First-principles data

crystal, symmetry, system, method, remark, result
tetragonal TiPtPdAu, I-4m2, "(100)-oriented surface, film 3.9 angstroms in thickness", r2SCAN+SOC, -, density of states within about 0.2 eV of the Fermi level 0.860 states/eV per atom
Nb2Cu, -, "film with its surfaces parallel to the (001) planes, about 9 Å thick, with vanadium in place of the outermost niobium", v2-sregTM, -, density of states within about 0.2 eV of the Fermi level 0.985 states/eV per atom; spin polarisation near the Fermi level 9.06 %; largest spin moment on one atom 1.665 μB
rhombohedral Mn2AuN, R-3m, "(11-20)-oriented surface, film 5.7 angstroms in thickness", PBEsol, -, density of states within about 0.2 eV of the Fermi level 0.643 states/eV per atom; spin polarisation near the Fermi level -7.76 %; largest spin moment on one atom 2.633 μB
Zr2N, I41/amd, -, vdW-DF, -, density of states within about 0.2 eV of the Fermi level 0.433 states/eV per atom
tetragonal FeCo3Ga2, P4/mmm, -, r2SCAN, -, density of states within about 0.2 eV of the Fermi level 0.316 states/eV per atom; spin polarisation near the Fermi level 5.80 %; largest spin moment on one atom 2.993 μB
Sc3TaNb2C6, C2/m, "(010) surface, 4.8 Å film", vdW-DF2, -, density of states within about 0.2 eV of the Fermi level 0.532 states/eV per atom
MgHf2S4, C2/m, -, BLYP, -, density of states within about 0.2 eV of the Fermi level 0.404 states/eV per atom
tetragonal WAs, I41md, -, LDA, -, density of states within about 0.2 eV of the Fermi level 0.652 states/eV per atom; mean Fermi velocity 3.982 10⁵ m/s
C54 titanium digermanide, Fddd, "(001)-oriented surface, film 4.4 angstroms in thickness", r2SCAN+rVV10, -, density of states within about 0.2 eV of the Fermi level 0.588 states/eV per atom
trigonal Co2AuCuSn4, P-3m1, "(10-10)-oriented surface, film 7.0 angstroms in thickness", HSE06, -, density of states within about 0.2 eV of the Fermi level 0.374 states/eV per atom
SrIn8, I4/mmm, "(100) surface, 14.7 Å film", BEEF-vdW, doubtful, density of states within about 0.2 eV of the Fermi level 0.396 states/eV per atom
monoclinic Mg5HfAu6, C2/m, "(100)-oriented surface, film 7.0 angstroms in thickness", HISS, -, density of states within about 0.2 eV of the Fermi level 0.351 states/eV per atom
Ir6Al2B, -, "(111) film, about 9 Å thick (on the ordered crystal's own axes), with Cd for the outermost Al", HSEsol, -, density of states within about 0.2 eV of the Fermi level 0.604 states/eV per atom
Ta3Mo, -, "film with its surfaces parallel to the (100) planes, ~9 Å slab cut parallel to {110} of the cubic parent structure, with W occupying the outermost Mo sites", HISS, -, density of states within about 0.2 eV of the Fermi level 0.745 states/eV per atom
Mn2CoAl2B2, Cmmm, "(100) surface, 5.7 Å film", HSE06, -, density of states within about 0.2 eV of the Fermi level 0.246 states/eV per atom; spin polarisation near the Fermi level 19.30 %; largest spin moment on one atom 3.420 μB
rhombohedral Mg4PtSi2, R-3m, "(11-20)-oriented surface, film 4.4 angstroms in thickness", MVS, -, density of states within about 0.2 eV of the Fermi level 0.334 states/eV per atom
tetragonal ordered Ca3Ga0.5Al0.5, I4/mmm, "(100)-oriented surface, film 13.1 angstroms in thickness", vdW-DF3-opt1, doubtful, density of states within about 0.2 eV of the Fermi level 0.932 states/eV per atom
hexagonal CoIn8, P-62m, "(10-10)-oriented surface, film 6.7 angstroms in thickness", PBEsol, doubtful, density of states within about 0.2 eV of the Fermi level 0.657 states/eV per atom
orthorhombic Au6CuAl2, Fmmm, -, vdW-DF2, -, density of states within about 0.2 eV of the Fermi level 0.278 states/eV per atom
tetragonal Sc3Ir2Cu, P4/mmm, "(110)-oriented surface, film 4.4 angstroms in thickness", r2SCAN, doubtful, density of states within about 0.2 eV of the Fermi level 0.629 states/eV per atom
ScHfCu, I4mm, "(110) surface, 8.9 Å film", BLYP, -, density of states within about 0.2 eV of the Fermi level 0.991 states/eV per atom
orthorhombic Ir5Rh, Amm2, "(110)-oriented surface, film 5.8 angstroms in thickness", BLYP, -, density of states within about 0.2 eV of the Fermi level 1.226 states/eV per atom
SrRh2Sn2, I4/mmm, -, HSE06, -, density of states within about 0.2 eV of the Fermi level 0.281 states/eV per atom
Ca3IrIn3Ge2, P-62m, "(10-10) surface, 12.6 Å film", r2SCAN, -, density of states within about 0.2 eV of the Fermi level 0.571 states/eV per atom
Lu2Ni2In, -, "(100) film, about 7 Å thick", PBEsol, -, density of states within about 0.2 eV of the Fermi level 0.745 states/eV per atom
hexagonal VNbCSn, P-6m2, -, r2SCAN, -, density of states within about 0.2 eV of the Fermi level 0.556 states/eV per atom
orthorhombic Zn3In, Cmcm, -, HSE06, -, density of states within about 0.2 eV of the Fermi level 0.231 states/eV per atom
LaCu2P2, I4/mmm, "(100) surface, 7.7 Å film", r2SCAN, -, density of states within about 0.2 eV of the Fermi level 0.312 states/eV per atom
tetragonal Au4Cu4Ge, I4/mmm, -, HISS, -, density of states within about 0.2 eV of the Fermi level 0.222 states/eV per atom
cubic Ni6Zn2C, Fm-3m, "(111)-oriented surface, film 16.6 angstroms in thickness", PBEsol, -, density of states within about 0.2 eV of the Fermi level 0.459 states/eV per atom
tetragonal Rh4Zn3Sb, I4/mmm, "(100)-oriented surface, film 10.8 angstroms in thickness", LDA, -, density of states within about 0.2 eV of the Fermi level 0.464 states/eV per atom
hexagonal Rh2Zn4GeSi, P-6m2, -, v2-sregTM, -, density of states within about 0.2 eV of the Fermi level 0.190 states/eV per atom